First-principles data

CsPd2H4 (space group P4/mmm) by DFT-r2SCAN => density ρ 4.59 g/cm3, cohesive energy 2.69 eV per atom, DOS at the Fermi level 0.198 per eV per atom
cadmium metagermanate ilmenite by r2SCAN with independent particles and HSE06's gap, at 589 nm => birefringence Δn at 589 nm for a photon energy below the direct gap 0.019, refractive index at 589 nm (for photon energies below the direct gap) 2.01